CrAg2BaS4 (I222) by r2SCAN meta-GGA => linear pressure coefficient of Eg -81.5 meV/GPa, calculated volumetric deformation potential of the energy gap 3.33 eV, calculated change in the smallest direct energy gap per unit volumetric strain 3.27 eV, slope of ln(magnetic moment) vs. ln(volume) 0.12, bulk modulus 40.9 GPa
Ag2ZnGeTe4 (I-4) by r²SCAN+rVV10 => linear pressure coefficient of Eg 47.6 meV/GPa, calculated volumetric deformation potential of the energy gap -2.33 eV, calculated change in the smallest direct energy gap per unit volumetric strain -2.33 eV, bulk modulus 48.9 GPa